We ran r2SCAN on a Ga atom (bonded to 5 O; to 4 O without the defect; 3.47 Å from the defect) at interstitial H (charge -1; as a hydroxyl; nearest metals Ga at 2.3 Å, Ga at 2.5 Å, Ga at 2.6 Å, Ga at 2.7 Å and Ga at 2.9 Å) in In-Ga-O in the amorphous phase (In:Ga at. ratio 1:5) (remark: such values missed their lab check; a learned potential made the glass; metals trap two of the electrons, and in HSE06 such forms are almost never as stable as charge +1; includes a lasting rearrangement of the glass) and found that its C_Q (e²qQ/h) of ⁷¹Ga is -3.7 MHz and its quadrupolar asymmetry parameter η_Q is 0.54.

We ran HSE06 on r²SCAN geometries on a Ga atom (bonded to 5 O; 2.64 Å from the defect) at interstitial H (charge +1; as a hydroxyl; nearest metals Ga at 2.6 Å, Ga at 2.6 Å, Ga at 2.7 Å, Ga at 3.1 Å and In at 3.3 Å) in amorphous In-Ga oxide (In:Ga = 1:2) (remark: such values missed their lab check; a learned potential made the glass; includes a lasting rearrangement of the glass) and found that its C_Q (e²qQ/h) of ⁷¹Ga is -13.5 MHz.

We ran LAK on r²SCAN geometries on a Ga atom (bonded to 4 O; 2.50 Å from the defect) at interstitial H (charge -1; as a hydroxyl; nearest metals Zn at 2.4 Å, Ga at 2.5 Å, Ga at 2.6 Å, Zn at 2.6 Å and Ga at 2.9 Å) in Ga-Zn-O in the amorphous phase (Ga:Zn at. ratio 1:1) (remark: such values missed their lab check; a learned potential made the glass; metals trap two of the electrons; the sign means little, as η is near 1) and found that its C_Q (e²qQ/h) of ⁷¹Ga is 18.3 MHz.

We ran r²SCAN with semicore states on a Ga atom (bonded to 4 O at 1.85 to 1.92 Å) in Ga-Zn-O in the amorphous phase (Ga:Zn at. ratio 5:1) (defect-free, quenched sample 8) (remark: such values missed their lab check; a learned potential made the glass) and found that its C_Q (e²qQ/h) of ⁷¹Ga is 10.6 MHz.

When a Ga atom (bonded to 4 O; 2.69 Å from the defect) at an O vacancy with one H 2.3 Å away (charge -1; as H on metal; the missing O was bonded to 2 Ga and 1 Zn; the metals nearest to the vacant site are Zn at 1.2 Å, Ga at 1.7 Å, Ga at 2.5 Å, Ga at 3.0 Å and Ga at 3.1 Å) in Ga-Zn-O in the amorphous phase (Ga:Zn at. ratio 2:1) is calculated with HSE06 on r²SCAN geometries (remark: such values missed their lab check; a learned potential made the glass; metals trap two of the electrons), the C_Q (e²qQ/h) of ⁷¹Ga is -16.7 MHz.